compound; space group; case; theory; remark; result
alpha-aluminium fluoride; No. 167; Ag_{i} center; DFT-HSE06; "a lower state may be missing; less sure for a partly filled d or f shell; the carriers may be the host's own; a charge may not be stable; the host's gap may be too narrow; this method missed its lab check"; "(+2/+1) double donor level above the valence band 1.12 eV; (+2/+1) double donor level below the conduction band 9.42 eV"
cleavage of the Si–N bond by HF in water for the SiF3-N(CH3)SiH3 cluster model of SiCN; -; 1 M etchant, 3 more waters treated explicitly, associative channel; r2SCAN-D4/SMD//B3LYP-D4; "this method missed its lab check; the change with temperature is unreliable; ωB97M-V's Si-N barriers are far below those from measured etch rates"; lg(k/s⁻¹) per bond from Eyring theory at 80 °C and c(etchant) = 1 mol/L 6.6
α-Al2O3 (0001) (hydroxylated, bridging OH: 15.3 nm⁻²); -; "Cl atom (in Cl4W; bonded to W; accepting 2 H bonds from O; one of 4 alike) of the adsorbed product of the step O-H* + WCl5 → O-WCl4* + HCl, adsorbate coverage of 0.73 per nm²"; r2SCAN+rVV10; the product may have lower forms; "d(Cl–W) 2.35 angstrom; min. accepted H-bond length (H···A, donor O) 2.28 angstrom; vertical position with respect to the top non-H surface atom prior to adsorption 2.9 angstrom"
the reaction Al(C2H5)F2* → Al(C2H5)F* + F* on Al/Ru-terminated RuAl(110); -; -; r2SCAN+rVV10//rev-vdW-DF2; "the same calculation in rev-vdW-DF2 missed its lab check; the slab's lower magnetic state isn't used; the top lies below the separated reactants or products"; "Ea from the adsorbed reactant 0.47 eV; ETS relative to the gas-phase reactant -1.72 eV"
cubic boron phosphide; -; Pt_{i} center; DFT-HSE06; -; "minimum Pt–B interatomic distance in charge state +2 1.93 angstrom; minimum Pt–B interatomic distance in charge state +1 1.99 angstrom; minimum Pt–B interatomic distance in charge state 0 2.01 angstrom"
regular Ge-O bond near the HfO2/Ge(001) interface; -; 0.0 Å into the Ge from interface 1, the upper (001) face of Ge against HfO2, total charge 0, reaction: Ge-O + H2 → Ge-H + H-O; DFT-HSE06; "one path at one site in one model; the bonds that change differ from those named; an end point may not be fully relaxed; the path dips below its end; not checked against measurements"; activation energy of the reverse reaction 1.66 eV
aqueous-phase scission of the zirconium–oxygen bond in Zr(OH)3-OZr(OH)3 (a molecular model for ZrO2) by the OH⁻ ion; -; 1 additional explicit water molecule(s), etchant 1 mol/L, hydrolysis pathway; ωB97M-V/C-PCM//B3LYP-D4; "this method missed its lab check; the metal has fewer neighbors than in many solids, so may react far more easily than its film; the metal may hold too few waters; with so few waters the barrier may be far off; ωB97M-V's barriers on metals are below measured ones; forms with a further bridge, which can be much lower, were left out"; "Gibbs free energy barrier at 25 °C (largest rise from the reactants or any preceding minimum) 72.4 kJ mol⁻¹; lg(k/s⁻¹) per bond from Eyring theory at 25 °C and c(etchant) = 1 mol/L 0.1"
low-cristobalite SiO2 (101) facet terminated by single silanols at 4.9/nm²; -; "O atom (in Cl3HMoO2; bonded to O and Mo) of the adsorbed product of the step O-MoCl4* + H2O2 → O-MoCl3(OOH)* + HCl (earlier: MoCl5 binds at O-H and loses Cl as HCl), adsorbate coverage of 0.61 per nm²"; PBEsol ΔSCF on r2SCAN+rVV10 geometries; "its lab check passed, but had no case like this; the product may have lower forms; less sure, as electrons probably drifted into a level that the hole pulls down"; "O 1s binding energy (referenced to the vacuum level of the adsorbate-free surface, calibrated to one measured line) 539.25 eV; binding energy offset of the oxygen 1s photoemission peak from the substrate's own peak 1.31 eV"
CH3CH2CHC(ads) → CH3CHCHC(ads) + H(ads) on Al/Cu-terminated η2-CuAl(001) in the b < c < a axis setting; -; -; harmonic transition-state theory on optB88-vdW//rev-vdW-DF2; the same calculation in rev-vdW-DF2 missed its lab check on barriers; "base-10 logarithm of the forward reaction rate constant in s⁻¹ at 200 °C 3.1; base-10 logarithm of the forward reaction rate constant in s⁻¹ at 300 °C 4.8; base-10 logarithm of the forward reaction rate constant in s⁻¹ at 400 °C 6.0; log10 of the backward rate constant in site⁻¹ s⁻¹ at 300 °C and unit coverages 4.7"
splitting of surface-bound SiH2I2 into adsorbed SiH2I and one iodine adatom on the silicon-terminated (10-12) face of TaSi2 precovered with 9.2 chlorine atoms per square nanometer; -; surface cell area 1.53 nm²; harmonic transition-state theory on r2SCAN+rVV10//rev-vdW-DF2; "the same calculation in rev-vdW-DF2 missed its lab check on clean surfaces' barriers; the surface itself rearranges; the layer rearranges into a higher form than its reference, and a lower one may exist; the layer has a lower arrangement that the search missed; the barrier may be too high, as the path starts above the reactants' lowest state; counts from the reactant's rearranged layer; the top may be too high, as its layer is in a higher form than the reactant's; may include a further rebuilding of the surface; the layer is metastable; DFT didn't follow the whole path"; log10 of the backward rate constant in site⁻¹ s⁻¹ at 300 °C and unit coverages 1.8
monoclinic HfO2; P21/c; Si on Hf's site next to Sn on Hf's site, charge -1, spin 1/2, about C1 symmetry, nucleus: O with 3 Hf at 2.16 to 2.21 Å, 1 Sn at 2.28 Å and 1 O at 2.48 Å, 2.28 Å from the atom with the most spin; r2SCAN on HSE06 geometries; "this charge is never the stable one; in a test radical the isotropic part was over 25% off the all-electron value"; "¹⁷O isotropic hyperfine coupling constant -121 MHz; uniaxial hyperfine constant b of the oxygen-17 nucleus (A∥ = a + 2b) -17.1 MHz"
reaction Ir(Me-amd)(CO)2* → Ir(CH3NC(CH3)NCH2)(CO)2* + H* on Ir(111) precovered with 5.6 NH per nm²; -; 1.61 nm² cell, Me-amd: N,N'-dimethylacetamidinate; harmonic transition-state theory on r2SCAN+rVV10//rev-vdW-DF2; "the same calculation in rev-vdW-DF2 missed its lab check on clean surfaces' barriers; the layer has a lower arrangement that the search missed; the layer rearranges into a higher form than its reference, and a lower one may exist; the search may have missed a lower arrangement of the layer; may be too fast, as any rise to the separated fragments isn't counted"; "base-10 logarithm of the forward reaction rate constant in s⁻¹ at 200 °C 4.6; base-10 logarithm of the forward reaction rate constant in s⁻¹ at 300 °C 6.0; base-10 logarithm of the forward reaction rate constant in s⁻¹ at 400 °C 7.0; log10 of the reactive uptake coefficient at 300 °C, excluding site blocking by the layer 0.0"
amorphous In-Ga-Zn oxide (In:Ga:Zn = 3:2:1); -; "H atom (of a hydroxyl; nearest O at 0.974 and 2.04 Å; its O has Ga at 2.04 Å (which has 5 O), Zn at 2.19 Å (5 O), In at 2.21 Å (7 O)) at interstitial H (charge +1; as a hydroxyl; nearest metals Zn at 2.3 Å, Ga at 2.4 Å, In at 2.6 Å, Ga at 3.0 Å and In at 3.0 Å)"; HSE06 on r2SCAN geometries; "such values missed their lab check, which had only other elements; a learned potential made the glass"; "C_Q (e²qQ/h) of ²H 0.273 MHz; η (EFG) 0.06"
zinc-blende GaAs; F-43m; interstitial Mo, net spin 1 μB at charge +1 and 0 μB at charge 0; DD-r2SCAN; -; "generalised configuration coordinate offset ΔQ between the +1 and 0 charge states 2.55 amu^½ Å; max. atomic displacement, +1/0 0.14 angstrom"
Cl-loss step SiCl2* → SiCl* + Cl* on the ScSi(010) slab (Sc/Si-terminated, bulk cell edges c < a < b); -; -; harmonic transition-state theory on RPBE//rev-vdW-DF2; the saddle is mainly another motion than the bond's breaking; "base-10 logarithm of the forward reaction rate constant in s⁻¹ at 200 °C 12.6; base-10 logarithm of the forward reaction rate constant in s⁻¹ at 300 °C 12.6; base-10 logarithm of the forward reaction rate constant in s⁻¹ at 400 °C 12.6"
diamond(111), with one H on each top C atom; -; ordered monolayer of the alkyne C6H10 (C-H* + R-C≡CH → C-CH=CHR*, R = butyl), 5.21 molecules per nm², 2 per cell; rev-vdW-DF2; this kind of calculation missed its lab check; monolayer thickness (top atom of the uncoated surface to top atom of the molecules, excluding H) 7.4 angstrom
P63mc 4H-SiC with 6.25% Mg occupancy of the C sublattice (3.0×10²¹ cm⁻³); -; periodic array of neutral dopants, site beside 4 Si (quasi-cubic), at the undoped r2SCAN lattice, site symmetry 1, no spin-orbit coupling; HSE06 on r2SCAN geometries; "not checked against measurements; the structure may be peculiar to so small a cell; another form is close in energy, and other methods may prefer it"; "calculated second-lowest gap impurity band, mean position relative to the valence band maximum 2.54 eV; calculated E_min − E_VBM of the second-lowest impurity band in the gap 2.39 eV; calculated E_top of the second-lowest in-gap impurity band − E_VBM 2.71 eV; filling of the second-lowest dopant-induced band in the gap 100 %; Mg weight of the second-lowest in-gap impurity band 6 %; percentage of the second-lowest in-gap impurity band on the neighbors of Mg 43 %"
gaseous GaF3(PMe3); -; name: trifluoro(trimethylphosphine)gallium; G0W0@ωB97X-D3(BJ)//ωB97X-D3(BJ); not checked against measurements; "BE of occupied level 8 (levels counted from the highest, degeneracies grouped) 16.0 eV; BE of occupied level 9 (levels counted from the highest, degeneracies grouped) 16.3 eV; BE of occupied level 10 (levels counted from the highest, degeneracies grouped) 16.9 eV; BE of occupied level 11 (levels counted from the highest, degeneracies grouped) 19.4 eV; BE of occupied level 12 (levels counted from the highest, degeneracies grouped) 23.9 eV; BE of occupied level 13 (levels counted from the highest, degeneracies grouped) 25.9 eV"
amorphous In-Ga-Zn oxide (In:Ga:Zn = 2:3:1); -; O atom (bonded to 1 In and 2 Ga at 1.81 to 2.20 Å), defect-free, quenched sample 6; DFT-r2SCAN; "such values missed their lab check; a learned potential made the glass"; "¹⁷O C_Q -3.65 MHz; η (EFG) 0.72"
the reaction RhCl(CO)2* → RhCl(CO)* + CO* on Rh(211) precovered with 7.5 NH per nm²; -; 1.07 nm² cell; rev-vdW-DF2; the layer rearranges into a higher form than its reference, and a lower one may exist; "TS Rh···C distance (bond cleavage) 2.65 angstrom; absolute value of the transition-state imaginary frequency, frozen slab 52 cm^-1; net QTAIM charge on the adsorbate in the transition state -0.74 e; ΔE_ZPE‡ for the forward reaction -0.02 eV"
diamond-cubic germanium; No. 227; Va_{Ge}–C_{Ge} pair, at the measured lattice, charge -1, spin 1/2, about Cs symmetry, nucleus: Ge with 4 Ge at 2.44 to 2.46 Å, 5.8 Å from the atom with the most spin, mean of 2 alike; PBEsol on HSE06 geometries; sensitive to the k-mesh; net spin within the atom's Voronoi cell 0.015 electrons
bare W(110); -; "Cl atom (in ClOW; bonded to W, and to W of the surface) of reacted WOCl4 (split into ClOW (on W) and 3 × Cl (on W)), coverage 0.88 per nm²"; r2SCAN ΔSCF on r2SCAN+rVV10 geometries; "not checked against measurements; other products may be lower"; "Cl 2p3/2 BE shift (after adding the work function of the surface without adsorbates, reference: Cl attached to W in WOCl4 vapor) -2.09 eV; Cl 2p3/2 BE shift, initial-state part (adsorbate-free surface WF added, reference: Cl bonded to W in gas-phase WOCl4) 0.22 eV; Cl 2p3/2 BE shift due to final-state effects, referenced to Cl bound to W in WOCl4 vapor (WF of the adsorbate-free surface added to the BE) -2.31 eV"
amorphous In-Ga mixed oxide with a molar In-to-Ga ratio of 2:1; -; "O atom (neighbours Ga at 1.80 Å (which has 4 O), Ga at 1.85 Å (4 O), In at 2.24 Å (6 O); 1.92 Å from the defect) at an O vacancy (charge +2; the missing O was bonded to 3 Ga; nearest metals Ga at 2.2 Å, Ga at 2.5 Å, Ga at 2.6 Å, Ga at 2.8 Å and Ga at 3.1 Å)"; LAK on r2SCAN geometries; "such values missed their lab check; a learned potential made the glass; the structure isn't a minimum in HSE06"; "¹⁷O C_Q -5.90 MHz; η (EFG) 0.84"
amorphous In-Ga oxide (In:Ga = 1:5); -; "O atom (bonded to 3 Ga; 2.90 Å from the defect) at an O vacancy holding one H (charge +1; as H on metal; the missing O was bonded to 4 Ga; nearest metals Ga at 1.9 Å, Ga at 2.2 Å, Ga at 2.3 Å, Ga at 2.5 Å and Ga at 3.3 Å)"; LAK on r2SCAN geometries; "such values missed their lab check; a learned potential made the glass"; ¹⁷O C_Q 5.24 MHz
the reaction CH3OH* → CH3* + OH* on Ru(10-15) precovered with 1.8 (Cp) per nm²; -; 1.69 nm² cell; rev-vdW-DF2; this method missed its lab check on clean surfaces' barriers; "Ea from the adsorbed reactant 1.44 eV; reverse barrier referenced to the products adsorbed separately 3.12 eV; ETS relative to the gas-phase reactant 0.62 eV"
PtAl2; Fm-3m; K migration by the vacancy mechanism, on Al's site, paired with a vacancy of Al; RPBE on r2SCAN geometries; the same calculation in r2SCAN missed its lab check; extrinsic diffusion activation energy (fixed vacancy concentration) 0.00 eV
Ni(tmeda)Cl2 adsorbed on Ni/Si-terminated NiSi(111) precovered with 5.2 Cl per nm²; -; 1.54 nm² cell, tmeda: tetramethylethylenediamine; r2SCAN+rVV10//rev-vdW-DF2; "the same calculation in rev-vdW-DF2 missed its lab check on clean surfaces; the layer rearranges into a higher form than its reference, and a lower one may exist; the search may have missed a lower arrangement of the layer; may be bound too weakly, as this method favours another spin"; surface binding energy of the adsorbate, Eb (negative if bound) -0.86 eV
2H-MoS2 (P63/mmc) with Zr on 12.5% of the Mo sites (2.3×10²¹ cm⁻³); -; bulk layered crystal, periodic array of neutral dopants, at the undoped r2SCAN+rVV10 lattice, no spin-orbit coupling; TASK on r2SCAN+rVV10 geometries; "not checked against measurements; one dopant per cell can't show mixed charge states"; number of free holes per dopant atom 2
amorphous In-Zn mixed oxide with a molar In-to-Zn ratio of 2:1; -; "In atom (neighbours O at 2.03, 2.12, 2.18, 2.24 and 2.26 Å; nearest metal In at 3.08 Å; 3.99 Å from the defect) at an O vacancy (charge +2; the missing O was bonded to 3 In and 1 Zn; nearest metals Zn at 2.1 Å, In at 2.4 Å, In at 2.5 Å, In at 3.0 Å and Zn at 3.7 Å)"; r2SCAN ΔSCF; "not checked against measurements; a learned potential made the glass; includes a lasting rearrangement of the glass; without the cell's charged background, about 0.2 eV higher per unit of positive charge"; In 3d BE shift vs. mean In BE of the defect-free film 0.10 eV
Si(110) with a monolayer of H (one on each outermost Si atom); -; "etch step (*Si)(*SiH)SiBr2 + Br2(g) → (*Si)SiBr3 + *SiHBr (Br2 breaking the Si-Si chain bond; once the site has reacted with 1 HBr), 1.25 nm² surface cell"; RPBE//r2SCAN+rVV10; "not checked against measurements; a ligand bridges two atoms, which the equation doesn't show"; ΔE_rxn from isolated reactants to product 0.86 eV
gas-phase dissociative ionization e⁻ + MnCp(CO)2(N2) → MnCp(CO)2 + N2⁺ + 2 e⁻; -; -; B2GP-PLYP-D3(BJ)//ωB97X-D3(BJ); "this method's mean absolute error is over its lab check's limit; the double hybrid and the other functionals disagree; a ground state's spin is unsure; spin-contaminated"; reaction threshold energy from thermochemistry at 0 K 17.45 eV
the reaction HCHO* → CH2* + O* on Hf/N-terminated HfN(100); -; -; r2SCAN+rVV10//rev-vdW-DF2; the same calculation in rev-vdW-DF2 missed its lab check; "Ea from the adsorbed reactant 1.04 eV; ETS relative to the gas-phase reactant -1.84 eV"